DFT results

| compound | space group | system | functional | remark | result |
|---|---|---|---|---|---|
| L10 PtPd | - | - | GGA-PBEsol | - | resistivity from phonons at 300 K (in the basal plane) 7.737 μΩ cm; resistivity from phonons at 300 K (along c) 8.083 μΩ cm; electron-phonon coupling constant λ 0.399; electrons' mean free path at 300 K 7.034 nm |
| antifluorite Rb₂Te | - | - | r²SCAN | - | lowest optical phonon at the zone centre (negative if imaginary) 70.98 cm⁻¹; mean lattice thermal conductivity at 300 K 1.886 W/(m K); mean lattice thermal conductivity at 300 K with a single isotope of each element 1.899 W/(m K) |
| YNaO2 | R-3m | on the lattice of YCuO2 | B1WC | - | computed band gap 3.19 eV |
| HfSnS₄ | Cmmm | - | GGA-PBEsol | without LO-TO splitting | highest zone-center phonon 390 cm-1 |
| Zr₂C | P-3m1 | - | LDA | - | volume 16.5 Å³/atom |
| HfS | I4₁md | (001) in-plane biaxial strain of -2% | HSE | - | volume 16.6 Å³/atom |
| Y₂MoAl₃ | R-3m | - | GGA-PBEsol | without LO-TO splitting | highest zone-center phonon 371 cm-1 |
| Ra₂MgSeO₆ | Fm-3m | - | HSE | - | computed band gap 2.52 eV |